- Sc6In2N (space group Fm-3m): DFT (r2SCAN) bulk elastic modulus 80 GPa
- SrIn (space group P6_3/mmc): hybrid DFT (HSE06) bulk elastic modulus 21 GPa
- Mg4Ta4FeRu3Ni4 (space group P-43m): PET-OMat-S (machine-learned potential) bulk elastic modulus 168 GPa
- MgCdBe2Se4 (space group P3m1): DFT (r2SCAN) bulk elastic modulus 60 GPa
- Zr3HfSb2As2 (space group P-6m2): SevenNet-0 (machine-learned potential) bulk elastic modulus 96 GPa
- La2CI2 (space group P-3m1): r2SCAN+D3(BJ) bulk elastic modulus 31 GPa
- Mg4Hf4Cu3AgCd4 (space group P-43m): PET-MAD-S 1.6 (machine-learned potential) bulk elastic modulus 97 GPa
- CdPb4SeTe4 (space group Imm2): DFT (PBEsol) bulk elastic modulus 39 GPa
- AgScS2 (space group P3m1): hybrid DFT (HSE06) bulk elastic modulus 71 GPa
- Au7Ag2 (space group P-31m): EAM (force field) bulk elastic modulus 153 GPa
- RbCuZnS2 (space group Cmme): DFT (PBEsol) bulk elastic modulus 27 GPa
- LaPd4Ga (space group Cmmm): DFT (PBEsol) bulk elastic modulus 142 GPa
- ScHOSe (space group P2_1/m), on the lattice of LuHOSe: SevenNet-0 (machine-learned potential) bulk elastic modulus 53 GPa
- W3TaS6Se2 (space group P3m1): rVV10 bulk elastic modulus 57 GPa
- Ag7Cd (space group Fmmm): PET-OMAD-S (machine-learned potential) bulk elastic modulus 107 GPa
- MnFe3PtNi (space group Pmm2): DFT (PBEsol) (remark: doubtful) bulk elastic modulus 201 GPa